Crystal & Space group & System & Theory & Remark & Result \\
\hline
cubic TiV2Ru & F-43m, cubic & under 9 GPa & HISS & - & lowest Γ-point phonon frequency excluding acoustic modes (imaginary reported as negative) 217.6 cm⁻¹ \\
cubic Cu6MgAl & Fm-3m, cubic & - & PET-OMat-S (machine-learned potential) & - & lowest Γ-point phonon frequency excluding acoustic modes (imaginary reported as negative) 98.31 cm⁻¹ \\
orthorhombic Zn2HgSTe2 & Imm2, orthorhombic & in the unit cell of Cd2HgSTe2 & PBEsol & - & lowest Γ-point phonon frequency excluding acoustic modes (imaginary reported as negative) 24.49 cm⁻¹ \\
Au4In7Sn & P-43m & - & PET-OMAD-S (machine-learned potential) & - & lowest Γ-point phonon frequency excluding acoustic modes (imaginary reported as negative) 43.15 cm⁻¹ \\
trigonal SnSe & P3m1, trigonal & - & LDA & doubtful: it relaxed to a cell whose proportions differ from the given one's by over 8% & lowest Γ-point phonon frequency excluding acoustic modes (imaginary reported as negative) 133.6 cm⁻¹ \\
cubic ZnGa7 & Fm-3m, cubic & - & HSE06 & - & lowest Γ-point phonon frequency excluding acoustic modes (imaginary reported as negative) 30.32 cm⁻¹ \\
rhombohedral WAl5 & R32, rhombohedral & - & SOGGA & - & lowest Γ-point phonon frequency excluding acoustic modes (imaginary reported as negative) 157.4 cm⁻¹ \\
trigonal MgHgZn2Te4 & P3m1, trigonal & (0001)-plane biaxial strain: -3% & PBE0 & - & lowest Γ-point phonon frequency excluding acoustic modes (imaginary reported as negative) 25.24 cm⁻¹ \\
monoclinic Ag2SrI4 & C2/m, monoclinic & - & PET-OMat-S+D3(BJ) (machine-learned potential) & - & lowest Γ-point phonon frequency excluding acoustic modes (imaginary reported as negative) 20.67 cm⁻¹ \\
cubic PbZn3S4 & P-43m, cubic & - & MACE-MPA-0+D3(BJ) (machine-learned potential) & - & lowest Γ-point phonon frequency excluding acoustic modes (imaginary reported as negative) 40.17 cm⁻¹ \\
CsRbLa2O4 & P-6m2 & -1.5% biaxial strain in the (0001) plane & r2SCAN & - & lowest Γ-point phonon frequency excluding acoustic modes (imaginary reported as negative) 36.29 cm⁻¹; mean clamped-ion dielectric constant 3.711; mean long-wavelength refractive index 1.926; extraordinary minus ordinary refractive index -0.107 \\
tetragonal ScPd4ZnGa2 & P4/mmm, tetragonal & - & PBEsol & - & lowest Γ-point phonon frequency excluding acoustic modes (imaginary reported as negative) 70.95 cm⁻¹ \\
cubic Nb2MoAu & Fm-3m, cubic & - & BEEF-vdW & - & lowest Γ-point phonon frequency excluding acoustic modes (imaginary reported as negative) 120.6 cm⁻¹ \\
rhombohedral LiAuH2 & R-3m, rhombohedral & uniaxial strain ∥ [11-20]: -1% & PBEsol & - & lowest Γ-point phonon frequency excluding acoustic modes (imaginary reported as negative) 238.7 cm⁻¹ \\
rhombohedral TaSiCSn & R3m, rhombohedral & - & HSE06 & - & lowest Γ-point phonon frequency excluding acoustic modes (imaginary reported as negative) 52.16 cm⁻¹ \\
tetragonal IrAsO4 & I41md, tetragonal & - & PET-OMat-S (machine-learned potential) & - & lowest Γ-point phonon frequency excluding acoustic modes (imaginary reported as negative) -62.06 cm⁻¹ \\
rhombohedral LaSF & R-3m, rhombohedral & - & PBEsol & - & lowest Γ-point phonon frequency excluding acoustic modes (imaginary reported as negative) 34.79 cm⁻¹; average κL at 300 K 4.334 W/(m K); κ_lat ⊥ c at 300 K 4.747 W/(m K); c-axis component of the lattice thermal conductivity tensor at 300 K 3.508 W/(m K); κl,avg (300 K, no isotope scattering) 4.338 W/(m K) \\
monoclinic AlIn3NP3 & Cm, monoclinic & - & PET-MAD-S 1.6 (machine-learned potential) & - & lowest Γ-point phonon frequency excluding acoustic modes (imaginary reported as negative) 60.06 cm⁻¹ \\
cubic Zr6PtAg & Pm-3, cubic & - & PBEsol & - & lowest Γ-point phonon frequency excluding acoustic modes (imaginary reported as negative) 92.27 cm⁻¹; EPC constant λ 0.864; electron mean free path (EMFP) at 300 K 1.914 nm \\
monoclinic HgAsOSe & C2, monoclinic & - & r2SCAN & doubtful: it relaxed to a cell whose proportions differ from the given one's by over 8% & lowest Γ-point phonon frequency excluding acoustic modes (imaginary reported as negative) 17.92 cm⁻¹; mean clamped-ion dielectric constant 6.973; mean long-wavelength refractive index 2.641 \\
monoclinic Ba2Ca2SiGeS8 & Pm, monoclinic & - & HSE06 & - & lowest Γ-point phonon frequency excluding acoustic modes (imaginary reported as negative) -66.17 cm⁻¹ \\
orthorhombic Zr4CN & Cmmm, orthorhombic & +2% biaxial strain in (010), no Poisson relaxation & r2SCAN & - & lowest Γ-point phonon frequency excluding acoustic modes (imaginary reported as negative) 74.38 cm⁻¹ \\
tetragonal LaPdGaN & P4/nmm, tetragonal & - & PBEsol & - & lowest Γ-point phonon frequency excluding acoustic modes (imaginary reported as negative) 87.63 cm⁻¹; e-ph resistivity at 300 K (I ∥ ab) 24.88 micro-ohm cm; phonon-limited electrical resistivity ρc at 300 K 33.62 micro-ohm cm; EPC constant λ 0.488; electron mean free path (EMFP) at 300 K 7.099 nm \\
Hf2Ti2CN3 & Pmmm & - & PET-MAD-S 1.6 (machine-learned potential) & - & lowest Γ-point phonon frequency excluding acoustic modes (imaginary reported as negative) 106.6 cm⁻¹ \\